First-principles data

Compound & Space group & System & Functional & Remark & Result \\
\hline
MoAl5 & P6322 & neutral Mo vacancy, 48-atom cell, Mo-rich & PET-OMat-S (machine-learned potential) & - & formation energy 3.1 eV \\
IGZO (InGaZnO₄) & #160 & phosphorus replacing oxygen (next to 1 Ga and 3 In), 1-in-16 replacement & DFT (PBEsol) & doubtful: it includes the strain energy of another functional's geometry & substitution energy 6.4 eV \\